DFT results

Calculations on cesium lanthanum sulfide (CsLaS₂) in R-3m with PBEsol yield a ΔHf of -1.9 eV per atom. Calculations on InGa2AlO6 in R-3 (at 2.5 GPa) with r²SCAN (remark: without LO-TO splitting) yield a highest phonon wavenumber at q = 0 (without LO–TO splitting) of 713 cm^-1.